DFT results

r²SCAN gives the (211) surface plane of chalcopyrite AlCuS2 a γ_surf of 0.75 J/m^2. r2SCAN+rVV10 predicts that Ga2AlPSe3 in Cm has a net magnetic moment μ of 0.00 μ_B/atom.